{"formula": "NiPd2Si3", "sg": "Pnma, no. 62", "case": "no spin", "xc": "r2SCAN meta-GGA", "computed band gap [eV]": 0.00}
{"formula": "AgGa15O16F16", "sg": "P2, no. 3", "xc": "r²SCAN+rVV10", "computed band gap [eV]": 1.26}
{"formula": "PdTe15S7O52(SO4)", "sg": "P1, no. 1", "xc": "r²SCAN+rVV10", "computed band gap [eV]": 1.73}
{"formula": "TiVO4", "sg": "Pma2, no. 28", "xc": "HSE06 hybrid DFT", "computed band gap [eV]": 2.44}